First-principles data

Within hybrid DFT (HSE06), a defect pair of sulfur substituting for oxygen and the hydrogen interstitial in baddeleyite-type hafnia (charge 0, spin 1/2, on the O site with 3 Hf at a mean 2.08 Å, about C1 symmetry, nucleus: O with 3 Hf at 2.05 to 2.13 Å and 1 H at 2.20 Å, 2.2 Å from the atom with the most spin) (remark: this charge is never the stable one) is found to have a ¹⁷O HFC principal value A$_{ii}$ (lowest in magnitude) of -16.2 MHz, a ¹⁷O HFC principal value A$_{ii}$ (second largest in magnitude) of -16.5 MHz, a principal component of A(¹⁷O) with the largest absolute value of -36.9 MHz and a core contribution to the ¹⁷O Fermi contact term of 5.42 MHz.
Within hybrid DFT (HSE06), Zr on Al's site next to Zr on Al's site in alpha-Al2O3 (space group R-3c) (charge +1, spin 1/2, about D3 symmetry, nucleus: O with 3 Al at 1.85 to 2.00 Å and 1 Zr at 2.02 Å, 2.02 Å from the atom with the most spin, mean of 6 alike) is found to have a ¹⁷O HFC principal value A$_{ii}$ (lowest in magnitude) of -0.12 MHz, a ¹⁷O HFC principal value A$_{ii}$ (second largest in magnitude) of 0.14 MHz, a principal component of A(¹⁷O) with the largest absolute value of -6.12 MHz and a core contribution to the ¹⁷O Fermi contact term of 0.97 MHz.
Molybdenum substituting for zirconium in monoclinic zirconium dioxide (space group P2$_1$/c) (charge -1, spin 3/2, about C1 symmetry, nucleus: O with 2 Zr at 2.04 to 2.12 Å and 1 Mo at 2.12 Å, 2.12 Å from the atom with the most spin) was studied in hybrid DFT (HSE06), where its ¹⁷O HFC principal value A$_{ii}$ (lowest in magnitude) equals 0.33 MHz, its ¹⁷O HFC principal value A$_{ii}$ (second largest in magnitude) equals 2.01 MHz, its principal component of A(¹⁷O) with the largest absolute value equals 4.86 MHz and its core contribution to the ¹⁷O Fermi contact term equals 0.77 MHz.